Relaxed structures from a DFT study of a free-standing 3.11 nm thick (110) film of CuAl2 (I4/mcm); 29 atomic layers, both faces Al-terminated and cut 1.35 Å above the next Al layer, with 4.9 N atoms/nm² adsorbed in an ordered layer on the top face

They can include metastable forms, forms that only their symmetry keeps from distorting, and reference structures, such as a clean host or a free molecule. Many lattices were held, and may come from another functional.

A film (30 Al, 14 Cu and 1 N atoms), relaxed in PBEsol:
45
Lattice="4.7938 0 0 2.3969 4.2391 0 0 0 44.7" pbc="T T F"
Al 2.397 0.752 7.487
Al 2.399 3.498 7.487
Al 4.797 2.122 8.732
Cu 1.201 0.001 9.642
Cu 3.597 0.003 9.64
Al 2.398 2.122 10.354
Al 4.794 0.777 11.748
Al 4.794 3.47 11.75
Al 2.391 2.126 13.075
Cu 1.194 0.005 13.861
Cu 3.591 0.007 13.861
Al 4.789 2.126 14.63
Al 2.388 0.781 15.984
Al 2.388 3.474 15.985
Al 4.782 2.129 17.321
Cu 1.187 0.009 18.103
Cu 3.584 0.009 18.103
Al 2.385 2.129 18.873
Al 4.782 0.783 20.226
Al 4.782 3.48 20.228
Al 2.388 2.134 21.568
Cu 1.188 0.015 22.347
Cu 3.585 0.013 22.346
Al 4.786 2.135 23.122
Al 2.384 0.784 24.468
Al 2.384 3.485 24.468
Al 4.788 2.133 25.817
Cu 1.192 0.009 26.585
Cu 3.589 0.018 26.585
Al 2.392 2.133 27.356
Al 4.794 0.781 28.708
Al 4.794 3.479 28.705
Al 2.414 2.126 30.05
Cu 1.207 0.018 30.832
Cu 6.001 4.234 30.832
Al 4.8 2.125 31.596
Al 2.412 0.77 32.97
Al 2.412 3.475 32.968
Al 4.87 2.12 34.302
Cu 3.637 0.093 35.096
Cu 3.637 4.145 35.094
Al 2.418 2.118 36.113
Al 4.965 0.612 37.308
Al 4.964 3.615 37.303
N 5.976 2.114 37.516

A film (30 Al, 14 Cu and 1 N atoms), relaxed in PBEsol:
45
Lattice="4.7938 0 0 2.3969 4.2391 0 0 0 44.7" pbc="T T F"
Al 2.404 0.752 7.504
Al 2.407 3.501 7.503
Al 4.8 2.128 8.751
Cu 1.205 0.009 9.662
Cu 3.602 0.007 9.654
Al 2.404 2.128 10.368
Al 4.796 0.781 11.768
Al 4.797 3.473 11.768
Al 2.394 2.13 13.089
Cu 1.196 0.008 13.884
Cu 3.593 0.011 13.882
Al 4.793 2.129 14.654
Al 2.392 0.78 16.011
Al 2.391 3.477 16.011
Al 4.79 2.13 17.351
Cu 1.194 0.01 18.139
Cu 3.591 0.01 18.132
Al 2.393 2.13 18.913
Al 4.792 0.779 20.268
Al 4.792 3.479 20.267
Al 2.403 2.129 21.611
Cu 1.204 0.011 22.401
Cu 3.601 0.008 22.395
Al 4.8 2.128 23.179
Al 2.413 0.78 24.528
Al 2.411 3.485 24.53
Al 4.831 2.133 25.88
Cu 1.231 0.011 26.667
Cu 3.628 0.017 26.653
Al 2.432 2.133 27.427
Al 4.834 0.782 28.785
Al 4.833 3.486 28.787
Al 2.455 2.132 30.123
Cu 1.252 0.016 30.935
Cu 3.652 0.009 30.906
Al 4.86 2.134 31.672
Al 2.446 0.798 33.021
Al 2.452 3.493 33.051
Al 4.93 2.177 34.357
Cu 3.656 0.128 35.127
Cu 1.271 0.028 35.154
Al 2.478 2.146 35.983
N 3.376 3.382 37.075
Al 4.849 0.712 37.379
Al 5.18 3.31 37.356

A film (30 Al, 14 Cu and 1 N atoms), relaxed in PBEsol:
45
Lattice="4.7938 0 0 2.3969 4.2391 0 0 0 44.7" pbc="T T F"
Al 2.405 0.753 7.491
Al 2.399 3.497 7.491
Al 4.799 2.124 8.727
Cu 1.202 0.004 9.639
Cu 3.599 0.003 9.648
Al 2.401 2.123 10.359
Al 4.794 0.773 11.752
Al 4.792 3.468 11.752
Al 2.392 2.123 13.08
Cu 1.194 0.003 13.865
Cu 3.591 0.004 13.867
Al 4.789 2.123 14.638
Al 2.39 0.778 15.989
Al 2.388 3.472 15.991
Al 4.781 2.129 17.333
Cu 1.186 0.011 18.109
Cu 3.584 0.01 18.113
Al 2.384 2.13 18.884
Al 4.78 0.787 20.235
Al 4.782 3.481 20.237
Al 2.386 2.136 21.584
Cu 1.188 0.017 22.358
Cu 3.584 0.016 22.361
Al 4.783 2.137 23.134
Al 2.391 0.787 24.484
Al 2.39 3.485 24.484
Al 4.792 2.134 25.826
Cu 1.196 0.013 26.606
Cu 3.593 0.015 26.608
Al 2.395 2.134 27.371
Al 4.792 0.786 28.728
Al 4.8 3.476 28.726
Al 2.404 2.127 30.08
Cu 1.205 0.008 30.842
Cu 3.602 0.007 30.849
Al 4.801 2.126 31.633
Al 2.422 0.772 32.967
Al 2.394 3.468 32.963
Al 4.807 2.117 34.329
Cu 3.607 4.236 35.027
Cu 6.005 4.237 35.147
Al 2.409 2.116 36.013
Al 4.82 0.826 37.205
Al 4.792 3.401 37.202
N 3.609 4.234 38.213

A film (30 Al, 14 Cu and 1 N atoms), relaxed in PBEsol:
45
Lattice="4.7938 0 0 2.3969 4.2391 0 0 0 44.7" pbc="T T F"
Al 2.392 0.746 7.478
Al 2.392 3.492 7.478
Al 4.793 2.119 8.727
Cu 3.593 0.001 9.632
Cu 3.593 4.237 9.632
Al 2.394 2.119 10.346
Al 4.791 0.773 11.74
Al 4.791 3.465 11.74
Al 2.392 2.119 13.066
Cu 1.194 0 13.852
Cu 5.987 4.238 13.852
Al 4.787 2.119 14.621
Al 2.389 0.773 15.976
Al 2.389 3.465 15.976
Al 4.786 2.119 17.313
Cu 3.585 0.001 18.096
Cu 3.585 4.236 18.096
Al 2.385 2.119 18.867
Al 4.783 0.77 20.222
Al 4.783 3.468 20.222
Al 2.391 2.119 21.563
Cu 1.189 0.002 22.345
Cu 5.983 4.235 22.345
Al 4.785 2.119 23.123
Al 2.384 0.768 24.471
Al 2.384 3.47 24.471
Al 4.79 2.119 25.82
Cu 3.591 0.007 26.593
Cu 3.591 4.231 26.593
Al 2.39 2.119 27.366
Al 4.813 0.77 28.719
Al 4.813 3.468 28.719
Al 2.453 2.119 30.064
Cu 1.244 0.015 30.848
Cu 6.038 4.223 30.848
Al 4.835 2.119 31.616
Al 2.467 0.765 32.988
Al 2.467 3.472 32.988
Al 4.945 2.119 34.324
Cu 3.707 0.096 35.117
Cu 3.707 4.142 35.117
Al 2.496 2.119 36.143
Al 5.04 0.618 37.329
Al 5.04 3.62 37.329
N 1.257 2.119 37.544

A film (30 Al, 14 Cu and 1 N atoms), relaxed in r2SCAN:
45
Lattice="4.7938 0 0 2.3969 4.2391 0 0 0 44.7" pbc="T T F"
Al 2.384 0.754 7.512
Al 2.384 3.483 7.512
Al 4.783 2.119 8.758
Cu 3.585 0.001 9.651
Cu 3.585 4.237 9.651
Al 2.385 2.119 10.353
Al 4.785 0.775 11.754
Al 4.785 3.463 11.754
Al 2.388 2.119 13.081
Cu 3.588 4.238 13.863
Cu 5.985 4.239 13.863
Al 4.789 2.119 14.623
Al 2.389 0.771 15.982
Al 2.389 3.466 15.982
Al 4.792 2.119 17.322
Cu 3.591 0.001 18.099
Cu 3.591 4.237 18.099
Al 2.393 2.119 18.861
Al 4.79 0.77 20.22
Al 4.79 3.468 20.22
Al 2.398 2.119 21.568
Cu 1.197 0.001 22.342
Cu 5.991 4.237 22.342
Al 4.792 2.119 23.12
Al 2.391 0.768 24.465
Al 2.391 3.47 24.465
Al 4.794 2.119 25.819
Cu 3.593 0.003 26.587
Cu 3.593 4.234 26.587
Al 2.398 2.119 27.364
Al 4.802 0.769 28.715
Al 4.802 3.469 28.715
Al 2.435 2.119 30.06
Cu 1.227 0.015 30.843
Cu 6.02 4.222 30.843
Al 4.813 2.119 31.595
Al 2.455 0.762 32.985
Al 2.455 3.476 32.985
Al 4.94 2.119 34.29
Cu 3.716 0.105 35.109
Cu 3.716 4.132 35.109
Al 2.485 2.119 36.089
Al 5.088 0.592 37.346
Al 5.088 3.646 37.346
N 1.253 2.119 37.471

A film (30 Al, 14 Cu and 1 N atoms), relaxed in PBEsol:
45
Lattice="4.7938 0 0 2.3969 4.2391 0 0 0 44.7" pbc="T T F"
Al 2.388 0.75 7.499
Al 2.384 3.498 7.499
Al 4.785 2.125 8.748
Cu 1.189 0.005 9.65
Cu 3.586 0.006 9.657
Al 2.387 2.125 10.364
Al 4.787 0.777 11.762
Al 4.786 3.469 11.762
Al 2.393 2.125 13.084
Cu 1.194 0.005 13.875
Cu 3.591 0.003 13.877
Al 4.788 2.124 14.647
Al 2.394 0.773 16.002
Al 2.395 3.47 16.001
Al 4.791 2.121 17.343
Cu 3.593 0 18.128
Cu 3.593 4.239 18.121
Al 2.394 2.119 18.9
Al 4.793 0.766 20.254
Al 4.792 3.465 20.251
Al 2.395 2.111 21.595
Cu 3.595 4.231 22.376
Cu 5.993 4.23 22.381
Al 4.792 2.11 23.157
Al 2.404 0.759 24.504
Al 2.406 3.46 24.504
Al 4.802 2.106 25.853
Cu 3.608 4.226 26.622
Cu 6.005 4.226 26.635
Al 2.408 2.105 27.393
Al 4.823 0.755 28.748
Al 4.825 3.458 28.75
Al 2.432 2.108 30.085
Cu 3.63 4.226 30.864
Cu 6.03 4.229 30.893
Al 4.821 2.11 31.628
Al 2.447 0.777 32.975
Al 2.441 3.469 33.005
Al 4.763 2.153 34.31
Cu 3.626 0.004 35.104
Cu 1.241 0.104 35.078
Al 2.421 2.121 35.936
N 6.317 3.359 37.027
Al 4.841 0.693 37.324
Al 4.512 3.292 37.305

A film (30 Al, 14 Cu and 1 N atoms), relaxed in r2SCAN:
45
Lattice="4.7938 0 0 2.3969 4.2391 0 0 0 44.7" pbc="T T F"
Al 2.397 0.767 7.531
Al 2.384 3.496 7.531
Al 4.786 2.131 8.779
Cu 1.191 0.012 9.667
Cu 3.588 0.011 9.678
Al 2.39 2.131 10.373
Al 4.788 0.782 11.778
Al 4.787 3.471 11.775
Al 2.391 2.124 13.102
Cu 1.193 0.005 13.884
Cu 3.59 0.004 13.889
Al 4.788 2.123 14.65
Al 2.394 0.771 16.008
Al 2.396 3.468 16.005
Al 4.795 2.115 17.351
Cu 3.596 4.233 18.122
Cu 5.993 4.235 18.128
Al 2.397 2.114 18.891
Al 4.8 3.46 20.247
Al 4.801 0.76 20.25
Al 2.406 2.105 21.596
Cu 3.605 4.224 22.37
Cu 6.003 4.224 22.377
Al 4.802 2.105 23.151
Al 2.411 0.753 24.497
Al 2.412 3.454 24.498
Al 4.805 2.103 25.849
Cu 3.61 4.223 26.615
Cu 6.008 4.222 26.631
Al 2.411 2.103 27.388
Al 4.819 0.757 28.742
Al 4.819 3.458 28.747
Al 2.424 2.118 30.076
Cu 3.622 4.238 30.856
Cu 6.021 4.237 30.889
Al 4.809 2.12 31.603
Al 2.437 0.794 32.968
Al 2.438 3.496 33.003
Al 4.752 2.175 34.282
Cu 3.619 0.041 35.097
Cu 1.239 0.122 35.077
Al 2.4 2.161 35.867
N 6.291 3.35 36.991
Al 4.509 3.21 37.31
Al 4.86 0.622 37.359
